{"formula": "wurtzite gallium nitride", "case": "Mn-on-Ga substitution, charge -1, spin 5/2, about C3v symmetry, nucleus: Ga with 4 N at 1.91 to 1.97 Å, 3.18 Å from the atom with the most spin, mean of 3 alike", "xc": "DD-PBE0 on HSE06 geometries", "⁶⁹Ga quadrupole coupling constant [MHz]": -12.2, "N↑ − N↓ in the atom's Voronoi cell [electrons]": 0.008}
{"formula": "the reaction Co(acac)2(g) + 2/3 Si3H8(g) → CoSi2(s) + 2 CH3CCH(g) + 2 HCHO(g) + 2 CO(g) + 11/3 H2(g)", "case": "acac: acetylacetonate", "xc": "RPBE//rev-vdW-DF2", "remark": "this method missed its lab check, putting depositions too far uphill", "ZPE-uncorrected reaction energy (electronic energies only) [eV]": 5.67, "Gibbs free energy of reaction at 200 °C and 1 bar partial pressure of each gas [eV]": -0.63, "Gibbs free energy of reaction at 300 °C and 1 bar partial pressure of each gas [eV]": -1.76, "Gibbs free energy of reaction at 400 °C and 1 bar partial pressure of each gas [eV]": -2.90}
{"formula": "monoclinic gallium oxide", "case": "Li-on-Ga substitution, on Ga bonded to 4 O at 1.84 Å on average, magnetization 1 μB per cell at charge -1 and 0 μB per cell at charge -2, not the lowest-energy form at charge -2", "xc": "HISS", "remark": "such values missed their lab check", "emission bandwidth at 0 K for electron capture by a center of charge -1 [eV]": 0.62}
{"formula": "2H-aluminum nitride", "case": "Al-on-N antisite, charge +3, spin 1/2, about C1 symmetry, nucleus: Al with 3 N at 1.79 to 1.94 Å and 1 Al at 2.31 Å, 2.31 Å from the atom with the most spin", "xc": "r2SCAN on HSE06 geometries", "remark": "this charge is never the stable one", "²⁷Al quadrupolar coupling constant [MHz]": -18.1, "N↑ − N↓ in the atom's Voronoi cell [electrons]": 0.186}
{"formula": "OH-terminated amorphous InGaZnO4 (6.9 OH nm⁻²)", "case": "reaction Ru(tmm)(CO)3 → Ru(tmm)(CO)2* + CO (Ru(tmm)(CO)3 = tricarbonyl(trimethylenemethane)ruthenium) at a full inhibitor layer of (dimethylamino)trimethylsilane (bound by SiMe3(NMe2) + H* → SiC3H9* + C2H7N; 3.4 per nm²), 1.16 nm² supercell, gas pressure 10 Pa", "xc": "transition-state theory on r2SCAN+rVV10", "remark": "not checked against measurements; a structure isn't fully relaxed; from a constrained structure, not a true saddle; one patch of a glass that a learned potential made; the final products' energy is unknown; the slab has a lower form; with estimated vibrations", "base-10 logarithm of the per-site net rate in s⁻¹ at 150 °C, assuming no competing reactions": -40.7, "base-10 logarithm of the per-site net rate in s⁻¹ at 250 °C, assuming no competing reactions": -33.1, "base-10 logarithm of the per-site net rate in s⁻¹ at 350 °C, assuming no competing reactions": -27.8}
{"formula": "gas-phase dissociative ionization e⁻ + i-C3F7CN → i-C3F7 + CN⁺ + 2 e⁻", "case": "parent molecule: heptafluoroisobutyronitrile", "xc": "PBE0-D3(BJ)//ωB97X-D3(BJ)", "reaction threshold energy from thermochemistry at 0 K [eV]": 18.58}
{"formula": "reaction Ni(dmap)2* → Ni(dmap)* + dmap* on Ni-terminated δ-Ni2Si(100) (axes b < a < c)", "case": "dmap: 1-dimethylamino-2-propoxide", "xc": "optB88-vdW//rev-vdW-DF2", "remark": "this method puts whole depositions too far uphill", "energy change of the surface reaction, each species adsorbed on its own [eV]": -1.76}
{"formula": "4H-SiC", "sg": "P63mc", "case": "B on Si's site next to interstitial O, 4H polytype, charge 0, spin 1/2, on the hexagonal site of Si, about C1 symmetry, nucleus: O with 1 B at 1.38 Å and 1 C at 1.44 Å, part of the defect, 2.29 Å from the atom with the most spin", "xc": "r2SCAN on HSE06 geometries", "¹⁷O quadrupolar coupling constant CQ [MHz]": -9.82, "N↑ − N↓ in the atom's Voronoi cell [electrons]": 0.070}
{"formula": "fluorinated α-phase Al2O3(0001) with 15.3 F per square nanometre", "case": "reaction Al* + 3 F* + 3 Si(CH3)3(OCH3)(g) → Al vacancy + Al(OCH3)3(g) + 3 SiF(CH3)3(g) at a top Al atom (originally bonded to 3 O and 3 F), in-plane supercell area: 1.37 nm2", "xc": "rev-vdW-DF2//r2SCAN+rVV10", "remark": "r2SCAN+rVV10 missed its lab check on which materials etch", "overall energy of reaction per atom etched [eV]": 3.98}
{"formula": "adsorbed Ni(CH3N(CH3)CHCH(CH3)O) fragment on the Si-terminated (111) facet of NiSi2", "xc": "r2SCAN+rVV10//rev-vdW-DF2", "remark": "the same calculation in rev-vdW-DF2 missed its lab check", "ΔEf (vs. Ni(s), CH4(g), H2O(g), NH3(g), H2(g)) [eV]": 3.34}
{"formula": "Al(C2H5)2Cp adsorbed on Al-terminated θ-CuAl2(001)", "xc": "detailed balance with unit sticking on optB88-vdW//rev-vdW-DF2", "remark": "the same calculation in rev-vdW-DF2 missed its lab check on binding energies", "log10 k_des (s⁻¹) at 200 °C": 8.0, "log10 k_des (s⁻¹) at 300 °C": 10.1, "log10 k_des (s⁻¹) at 400 °C": 11.6}
{"formula": "intermetallic PtAl", "sg": "P213", "case": "freestanding NW (wire axis ∥ [100], D = 0.55 nm), 8-atom Al4Pt4 repeat unit, axial transport at 300 K", "xc": "PBEsol on rescaled r2SCAN geometries", "remark": "not checked against measurements; partly reconstructed from the ideal cut", "ballistic conductance at -0.2 eV relative to the Fermi level [G₀]": 4.88, "ballistic conductance at -0.1 eV relative to the Fermi level [G₀]": 4.99, "ballistic conductance at +0.1 eV relative to the Fermi level [G₀]": 4.57, "ballistic conductance at +0.2 eV relative to the Fermi level [G₀]": 4.39}
{"formula": "dititanium nitride", "sg": "P42/mnm", "case": "Al diffusion via vacancies, Ti-site species + V_Ti pair, chemical-potential range cut off by elemental precipitation or spontaneous vacancies, stability against other compounds not imposed", "xc": "RPBE on r2SCAN geometries", "remark": "the same calculation in r2SCAN missed its lab check; diffusion in real samples may be far faster", "Ea for diffusion, equilibrium cv, Ti-rich [eV]": 5.43, "Ea for diffusion, equilibrium cv, N-rich [eV]": 3.66}
{"formula": "gas-phase dissociation CuCp(py)⁺ → Cu(py)⁺ + Cp", "case": "py: pyridine", "xc": "ωB97M-V//ωB97X-D3(BJ)", "remark": "not checked against measurements; the double hybrid and the other functionals disagree", "dissociation energy at 0 K [eV]": 2.13}
{"formula": "gaseous TaBr4⁻", "case": "triplet, anion of: tantalum tetrabromide", "xc": "r2SCAN-D4//ωB97X-D3(BJ)", "remark": "the singlet is spin-contaminated, so the true gap is probably about twice this", "electronic energy of the singlet state with respect to the triplet state [eV]": 0.33}
{"formula": "gaseous Fe(CO)2(NO)2⁺", "case": "doublet, cation of: dicarbonyldinitrosyliron", "xc": "ωB97X-D3(BJ)", "zero-point energy EZP [eV]": 0.804}
{"formula": "gas-phase silylation reaction MoF5 + Si2H6 → Mo(SiH3)F4 + SiH3F", "xc": "transition-state theory with Eckart tunneling on PBE0-D3(BJ)//ωB97X-D3(BJ)", "remark": "not checked against measurements; part of the path wasn't followed, so the barrier may be higher", "log10 k at 100 °C (high-pressure limit, k in cm³ molecule⁻¹ s⁻¹)": -19.5, "log10 k at 200 °C (high-pressure limit, k in cm³ molecule⁻¹ s⁻¹)": -18.6, "log10 k at 300 °C (high-pressure limit, k in cm³ molecule⁻¹ s⁻¹)": -18.0, "log10 k at 400 °C (high-pressure limit, k in cm³ molecule⁻¹ s⁻¹)": -17.5}
{"formula": "the gas-phase reaction PbEt4 → PbHEt3 + C2H4", "xc": "r2SCAN-D4//PBE0-D3(BJ)", "remark": "not checked against measurements", "reaction enthalpy ΔHr at T = 298 K [kJ mol⁻¹]": 104.6}
{"formula": "a-InGaO (In:Ga = 1:1)", "case": "O atom (neighbours Ga at 1.92 Å (which has 4 O), In at 2.12 Å (5 O), In at 2.15 Å (5 O); 2.53 Å from the defect) at an O vacancy (charge 0; the missing O was bonded to 3 Ga; nearest metals Ga at 1.5 Å, Ga at 1.7 Å, Ga at 2.5 Å, In at 3.0 Å and Ga at 3.3 Å)", "xc": "r2SCAN", "remark": "such values missed their lab check; a learned potential made the glass; the sign means little, as η is near 1", "¹⁷O QCC (C_Q) [MHz]": 3.92, "electric-field-gradient (EFG) asymmetry η": 0.91}
{"formula": "SiO2", "case": "recoiling O atom, α-quartz structure, bonded to 2 Si, 180-atom cell at 0 K, kicked along [-0.02 0.02 0.01 -1], 43° from pointing at a bonded neighbour, on a line that passes 1.1 Å from the Si atom 1.2 Å ahead, one trajectory after a recoil of 22.6 eV", "xc": "r2SCAN molecular dynamics", "number of oxygen vacancies remaining": 1, "number of silicon vacancies remaining": 0.00, "residual misplaced atom count (interstitial, shifted or anti-site)": 3, "N_repl (same-species replacements)": 0.00, "distance between the initial and final positions of the primary knock-on atom (PKA) [Å]": 4.0}
{"formula": "L10 TiAl(111) with one adsorbed F atom per cell", "case": "surface cell area 111 Å²", "xc": "r2SCAN", "remark": "not checked against measurements", "k∥-conserving fraction of electron reflection": 0.70, "fraction of electron reflection that is interband": 0.04}
{"formula": "SiMe2(NMe2)2 adsorbed on bare rutile TiO2(110)", "case": "adsorbed as the whole molecule, 0.87 per square nanometre", "xc": "r2SCAN+rVV10", "remark": "not checked against measurements; depends on the slab's thickness", "ΔE_ads (negative means binding) [eV]": -1.43}
{"formula": "interstitial H in amorphous In-Ga oxide (In:Ga = 1:2)", "case": "charge 0, with H bonded to Ga at 2.04 Å, and 2.29 Å from the nearest O", "xc": "r2SCAN", "remark": "a learned potential made the glass", "H Bader charge [e]": -0.01}
{"formula": "a free-standing (001) film of 6 cation layers cut from monoclinic (P21/c) Hf0.5Zr0.5O2", "case": "Hf and Zr in alternate planes, with 1 NH3 taken up on each face per 27 Å² cell", "xc": "one-shot HSE06 on r2SCAN+rVV10 orbitals and geometries", "remark": "not checked against measurements; sensitive to the arrangement of H; the k-mesh can miss a band edge", "electron affinity from the bulk band edge for the surface with the higher vacuum level [eV]": 1.81, "EA (bulk band edge, lower-vacuum-level surface) [eV]": 1.66}